First-principles data

Within PET-OMAD-S (machine-learned potential), NbMoN₂ (space group P6̄m2) is found to have an elastic modulus C44 of 183.7 GPa, a Poisson's ratio (Voigt–Reuss–Hill average) of 0.287, a polycrystalline longitudinal elastic wave velocity v_l of 7.724 km s⁻¹, a transverse acoustic velocity v_T in polycrystalline form of 4.225 km s⁻¹ and a θ_D from the mean sound velocity of 648.7 K. CuIrTi₂ (space group P4/mmm) was studied in PET-OMat-S (machine-learned potential), where its elastic modulus C44 equals 83.67 GPa, its Poisson's ratio (Voigt–Reuss–Hill average) equals 0.354, its polycrystalline longitudinal elastic wave velocity v_l equals 4.944 km s⁻¹, its transverse acoustic velocity v_T in polycrystalline form equals 2.353 km s⁻¹ and its θ_D from the mean sound velocity equals 321.4 K. Within PET-MAD-S 1.6 (machine-learned potential), YSc₄N₅ (space group R3̄m) is found to have an elastic modulus C44 of 155.0 GPa, a Poisson's ratio (Voigt–Reuss–Hill average) of 0.169, a polycrystalline longitudinal elastic wave velocity v_l of 9.039 km s⁻¹, a transverse acoustic velocity v_T in polycrystalline form of 5.707 km s⁻¹ and a θ_D from the mean sound velocity of 818.5 K. Within PET-MAD-S 1.6 (machine-learned potential), AlGaScN₃ (space group P3m1) is found to have an elastic modulus C44 of 124.2 GPa.